Formula & System & Method & Remark & Adsorption energy ΔE_ads of the unreacted species (more negative = more strongly bound) [eV] & ΔE_rxn from isolated reactants to product [eV] & Energy of reaction from isolated reactants to product at the most favorable site sampled [eV] \\
\hline
single-silanol-terminated (101) surface of α-cristobalite SiO2 with a hydroxyl density of 4.9 nm⁻² & etch step (*O)3SnF + HCl(g) → (*O)2SnClF···*OH (HCl adding across the Sn-O back bond; Sn in place of the reacting Si atom), 1.63 nm² cell & RPBE//r2SCAN+rVV10 & not checked against measurements & -0.13 & -0.53 & -0.71 \\